Task: estimate the r²SCAN result for La2RhPt3Al4 (P-4m2, tetragonal).
Answer: ⟨V_Bader⟩(La) 21.0 Å^3, ⟨V_Bader⟩(Rh) 24.1 Å^3, ⟨V_Bader⟩(Pt) 32.1 Å^3 and ⟨V_Bader⟩(Al) 7.5 Å^3

Q: What does r²SCAN give for LaNbRuGe2 (I-4m2, tetragonal)?
A: The ⟨V_Bader⟩(La) is 21.6 Å^3, the ⟨V_Bader⟩(Nb) is 15.7 Å^3, the ⟨V_Bader⟩(Ru) is 20.9 Å^3 and the ⟨V_Bader⟩(Ge) is 20.3 Å^3.

Q: What does r²SCAN give for Y2AgAl3 (Cm, monoclinic)?
A: The ⟨V_Bader⟩(Y) is 17.0 Å^3, the ⟨V_Bader⟩(Ag) is 28.8 Å^3 and the ⟨V_Bader⟩(Al) is 21.8 Å^3.

Task: estimate the r²SCAN result for La2Cu4InSn3 (P-4m2, tetragonal).
Answer: ⟨V_Bader⟩(La) 23.4 Å^3, ⟨V_Bader⟩(Cu) 17.2 Å^3, ⟨V_Bader⟩(In) 22.6 Å^3 and ⟨V_Bader⟩(Sn) 25.1 Å^3

Task: estimate the r²SCAN result for CaNi2Ge2 (I4/mmm, tetragonal).
Answer: ⟨V_Bader⟩(Ca) 13.2 Å^3, ⟨V_Bader⟩(Ni) 14.6 Å^3 and ⟨V_Bader⟩(Ge) 19.7 Å^3

Q: What does r²SCAN+rVV10 give for AgSn4Se5 (I4/m)?
A: The ⟨V_Bader⟩(Ag) is 20.5 Å^3, the ⟨V_Bader⟩(Sn) is 22.2 Å^3 and the ⟨V_Bader⟩(Se) is 28.5 Å^3.

Task: estimate the r²SCAN+U result for YBiNi2O6 (R3).
Answer: ⟨V_Bader⟩(Y) 12.5 Å^3, ⟨V_Bader⟩(Bi) 13.2 Å^3, ⟨V_Bader⟩(Ni) 9.0 Å^3 and ⟨V_Bader⟩(O) 12.7 Å^3

Q: What does r²SCAN give for HoOsB2 (Pnma, orthorhombic)?
A: The ⟨V_Bader⟩(Ho) is 13.6 Å^3, the ⟨V_Bader⟩(Os) is 18.0 Å^3 and the ⟨V_Bader⟩(B) is 8.7 Å^3.

Q: What does r²SCAN give for Ni2ZrAl (Fm-3m, cubic)?
A: The ⟨V_Bader⟩(Ni) is 16.9 Å^3, the ⟨V_Bader⟩(Zr) is 12.8 Å^3 and the ⟨V_Bader⟩(Al) is 9.6 Å^3.

Task: estimate the r²SCAN result for Er4Co3Ga16 (P4/mmm, tetragonal).
Answer: ⟨V_Bader⟩(Er) 15.4 Å^3, ⟨V_Bader⟩(Co) 14.1 Å^3 and ⟨V_Bader⟩(Ga) 17.6 Å^3

Task: estimate the r²SCAN result for TaNbCrMn (F-43m).
Answer: ⟨V_Bader⟩(Ta) 15.8 Å^3, ⟨V_Bader⟩(Nb) 14.5 Å^3, ⟨V_Bader⟩(Cr) 13.2 Å^3 and ⟨V_Bader⟩(Mn) 14.3 Å^3

Q: What does r²SCAN give for Mg2Rh9Zn (P4/mmm, tetragonal)?
A: The ⟨V_Bader⟩(Mg) is 4.8 Å^3, the ⟨V_Bader⟩(Rh) is 16.5 Å^3 and the ⟨V_Bader⟩(Zn) is 10.2 Å^3.

Task: estimate the r²SCAN+rVV10 result for Cu2HgI3Cl (Cm, monoclinic).
Answer: ⟨V_Bader⟩(Cu) 16.1 Å^3, ⟨V_Bader⟩(Hg) 27.4 Å^3, ⟨V_Bader⟩(I) 40.7 Å^3 and ⟨V_Bader⟩(Cl) 30.3 Å^3

Task: estimate the r²SCAN+rVV10 result for C8H13NO3S (P21).
Answer: ⟨V_Bader⟩(C) 7.6 Å^3, ⟨V_Bader⟩(H) 6.4 Å^3, ⟨V_Bader⟩(O) 16.7 Å^3, ⟨V_Bader⟩(N) 10.7 Å^3 and ⟨V_Bader⟩(S) 4.3 Å^3

Q: What does r²SCAN give for Mg2NiPdGa4 (Amm2, orthorhombic)?
A: The ⟨V_Bader⟩(Mg) is 6.3 Å^3, the ⟨V_Bader⟩(Ni) is 17.9 Å^3, the ⟨V_Bader⟩(Pd) is 23.8 Å^3 and the ⟨V_Bader⟩(Ga) is 18.6 Å^3.

Q: What does r²SCAN give for ZrAl8C7 (R-3m)?
A: The ⟨V_Bader⟩(Zr) is 11.2 Å^3, the ⟨V_Bader⟩(Al) is 4.4 Å^3 and the ⟨V_Bader⟩(C) is 20.0 Å^3.

Q: What does r²SCAN give for Cu8Ga2Si (C2/m)?
A: The ⟨V_Bader⟩(Cu) is 11.7 Å^3, the ⟨V_Bader⟩(Ga) is 13.0 Å^3 and the ⟨V_Bader⟩(Si) is 13.4 Å^3.

Task: estimate the r²SCAN result for Zr2Ru12P7 (P-6, hexagonal).
Answer: ⟨V_Bader⟩(Zr) 13.6 Å^3, ⟨V_Bader⟩(Ru) 14.5 Å^3 and ⟨V_Bader⟩(P) 12.7 Å^3

Q: What does r²SCAN give for LaSc2 (P-3m1, trigonal)?
A: The ⟨V_Bader⟩(La) is 35.3 Å^3 and the ⟨V_Bader⟩(Sc) is 23.1 Å^3.

Task: estimate the r²SCAN+rVV10 result for La6InSb2Te3 (C2/m).
Answer: ⟨V_Bader⟩(La) 25.0 Å^3, ⟨V_Bader⟩(In) 44.0 Å^3, ⟨V_Bader⟩(Sb) 44.2 Å^3 and ⟨V_Bader⟩(Te) 43.9 Å^3

Task: estimate the r²SCAN result for RbPoO2(OH) (P-1, triclinic).
Answer: ⟨V_Bader⟩(Rb) 26.1 Å^3, ⟨V_Bader⟩(Po) 20.0 Å^3, ⟨V_Bader⟩(O) 17.5 Å^3 and ⟨V_Bader⟩(H) 2.2 Å^3

Task: estimate the r²SCAN result for SrPt2S4 (P21/m, monoclinic).
Answer: ⟨V_Bader⟩(Sr) 19.8 Å^3, ⟨V_Bader⟩(Pt) 21.2 Å^3 and ⟨V_Bader⟩(S) 22.2 Å^3

Task: estimate the r²SCAN+rVV10 result for Ba8Pt3P (R-3m, rhombohedral).
Answer: ⟨V_Bader⟩(Ba) 46.8 Å^3, ⟨V_Bader⟩(Pt) 44.4 Å^3 and ⟨V_Bader⟩(P) 42.2 Å^3

Q: What does r²SCAN give for Sr2AgAu3 (Cm, monoclinic)?
A: The ⟨V_Bader⟩(Sr) is 19.1 Å^3, the ⟨V_Bader⟩(Ag) is 24.3 Å^3 and the ⟨V_Bader⟩(Au) is 28.8 Å^3.

Q: What does r²SCAN+U give for Cs4Pu3Si4O17 (P1, triclinic)?
A: The ⟨V_Bader⟩(Cs) is 35.6 Å^3, the ⟨V_Bader⟩(Pu) is 15.5 Å^3, the ⟨V_Bader⟩(Si) is 2.8 Å^3 and the ⟨V_Bader⟩(O) is 17.0 Å^3.

Task: estimate the r²SCAN+rVV10 result for Cs2PbZnCl6 (Fm-3m, cubic).
Answer: ⟨V_Bader⟩(Cs) 37.9 Å^3, ⟨V_Bader⟩(Pb) 22.6 Å^3, ⟨V_Bader⟩(Zn) 10.2 Å^3 and ⟨V_Bader⟩(Cl) 30.8 Å^3

Task: estimate the r²SCAN+U result for FrNpBr6 (R-3m, rhombohedral).
Answer: ⟨V_Bader⟩(Fr) 45.2 Å^3, ⟨V_Bader⟩(Np) 18.5 Å^3 and ⟨V_Bader⟩(Br) 42.1 Å^3

Q: What does r²SCAN give for Zr4CON2 (P2/m, monoclinic)?
A: The ⟨V_Bader⟩(Zr) is 11.8 Å^3, the ⟨V_Bader⟩(C) is 14.2 Å^3, the ⟨V_Bader⟩(O) is 12.0 Å^3 and the ⟨V_Bader⟩(N) is 12.7 Å^3.

Q: What does r²SCAN give for Sr2ZnIn3 (Pmm2, orthorhombic)?
A: The ⟨V_Bader⟩(Sr) is 21.0 Å^3, the ⟨V_Bader⟩(Zn) is 26.8 Å^3 and the ⟨V_Bader⟩(In) is 35.2 Å^3.

Task: estimate the r²SCAN+rVV10 result for K2LiInBr6 (P21/c, monoclinic).
Answer: ⟨V_Bader⟩(K) 21.4 Å^3, ⟨V_Bader⟩(Li) 4.0 Å^3, ⟨V_Bader⟩(In) 15.1 Å^3 and ⟨V_Bader⟩(Br) 38.1 Å^3

Q: What does r²SCAN give for Ta2Co2GaSb (I-42d)?
A: The ⟨V_Bader⟩(Ta) is 15.3 Å^3, the ⟨V_Bader⟩(Co) is 14.9 Å^3, the ⟨V_Bader⟩(Ga) is 15.9 Å^3 and the ⟨V_Bader⟩(Sb) is 21.4 Å^3.

Task: estimate the r²SCAN result for BaAg4In6 (P-6m2, hexagonal).
Answer: ⟨V_Bader⟩(Ba) 28.9 Å^3, ⟨V_Bader⟩(Ag) 22.4 Å^3 and ⟨V_Bader⟩(In) 24.1 Å^3